Crystal, Space group, Functional, Real part ε_1 of the complex permittivity for 633 nm light, Imaginary part of the relative permittivity at 633 nm
Zr6Bi2Te, "Amm2, No. 38", r²SCAN, -1.1, 26
Tb2Al, "Pnma, No. 62", r²SCAN, -0.07, 19
Dy2Pt7In16, Cmmm, r²SCAN, 0.10, 23
V5W3, Cmmm, r²SCAN, -0.14, 25
Zr4TcZn3, "P4/mmm, No. 123", r²SCAN, 9.1, 26
alpha-LuAlB4, -, r²SCAN, -0.80, 10
MgHfPdIn, F-43m, r²SCAN, -1.4, 11
Ti2Cr3Si, "P6_3/mmc, No. 194", r²SCAN, -1.1, 33
Ta2WFe, Fm-3m, r²SCAN, 9.1, 42
InTaI6, "C2/m, No. 12", r2SCAN+rVV10, 8.5, 6.8
TaWZn4, F-43m, r²SCAN, 5.2, 20
Zr4CN3, "R-3m, No. 166", r²SCAN, -8.0, 1.7
SrAu5Ga2, "Immm, No. 71", r²SCAN, -13, 18
Y6P5Br, "C2/m, No. 12", r²SCAN, 7.8, 1.8
Ti3TaRu4, "I4/mmm, No. 139", r²SCAN, 24, 30
Zr3PN6, "Cmc2_1, No. 36", r²SCAN, 5.7, 1.8
PrAuAl, "Pnma, No. 62", r²SCAN, -3.6, 18
Ba3Zn2Bi2Sb2, "C2/m, No. 12", r2SCAN+rVV10, 17, 12
La2GeSi2, C2/m, r²SCAN, -2.3, 18
Ni2CoS4, "Imma, No. 74", r²SCAN, 2.0, 20
Sr2Pd4Ga3Al, "P-4m2, No. 115", r²SCAN, -12, 11
Mg4PdAg2In, "R-3m, No. 166", r²SCAN, -27, 23
Ca2Rh5Si4, Fmmm, r²SCAN, -1.8, 12
LaPtCu2, "R3m, No. 160", r²SCAN, -6.4, 19
Ag7S2F2, C2/m, r²SCAN, 7.1, 3.3
Ba6Sn2OS, "Fm-3m, No. 225", r2SCAN+rVV10, 6.5, 14
Ca2YHfP4, "P2/m, No. 10", r²SCAN, 4.0, 9.3
Ag2AuSnSe4, "I-42m, No. 121", r2SCAN+rVV10, 3.1, 6.2
Y5PtAu2, "Pbam, No. 55", r²SCAN, -3.4, 15
Y4Ru3Pt, "P4/mmm, No. 123", r²SCAN, -3.4, 12
Y2MgIn2, "P4/mbm, No. 127", r²SCAN, -3.2, 13
Fr2Te2Se3, C2/m, r2SCAN+rVV10, -2.0, 8.4